Simulation summary

Formula, Space group, Case, Theory, Remark, Result
Os, P6_3/mmc, "unsupported 0.22-nm-thick nanosheet with (0001) faces, made, number of atomic layers N = 1", r²SCAN, "the relaxation wasn't fully converged; magnetic here, unlike the bulk, perhaps spuriously; functionals differ widely on its moments; a lower magnetic state may have been missed", "g(EF), electronic density of states per atom at the Fermi level 1.51 states/(eV atom)"
W, Im-3m, "free-standing [100] NW (diameter 1.01 nm), 16 atoms in one repeat length", RPBE on rescaled r²SCAN geometries, -, "g(EF), electronic density of states per atom at the Fermi level 1.01 states/(eV atom)"
Al, Fm-3m, "free-standing [110] NW (diameter 2.66 nm), 99 atoms in one repeat length", PBEsol on rescaled r²SCAN geometries, -, "g(EF), electronic density of states per atom at the Fermi level 0.416 states/(eV atom)"
Ir, Fm-3m, "free-standing 1.11 nm thick (111) film, 5 atomic layers, with 7.8 O atoms/nm² adsorbed in an ordered layer on the top face", r²SCAN, -, N(EF) per atom of the conductor 1.11 states/(eV atom)